Calculated properties

crystal	system	method	remark	log10 k at 100 °C (high-pressure limit, k in cm³ molecule⁻¹ s⁻¹)	log10 k at 200 °C (high-pressure limit, k in cm³ molecule⁻¹ s⁻¹)	log10 k at 300 °C (high-pressure limit, k in cm³ molecule⁻¹ s⁻¹)	log10 k at 400 °C (high-pressure limit, k in cm³ molecule⁻¹ s⁻¹)
gas-phase reaction WF6 + Si(OH)(NH2)3 → W(OSi(NH2)3)F5 + HF	second reactant: a molecular model of a silanol on nitride; surface modeled: silicon nitride	transition-state theory with Eckart tunneling on ωB97M-V//ωB97X-D3(BJ)	not checked against measurements	-21.3	-20.0	-19.2	-18.6